DFT results

When Ba3(PSe4)(PO4) in P-1 is calculated with r²SCAN, the barium 5p occupation number per atom is 6.0, the normalized first moment of the occupied Ba 5p projected density of states about the VBM is -12.09 eV, the phosphorus 3p occupation number per atom is 1.6, the normalized first moment of the occupied P 3p projected density of states about the VBM is -5.03 eV, the oxygen 2p occupation number per atom is 5.1 and the normalized first moment of the occupied O 2p projected density of states about the VBM is -3.64 eV.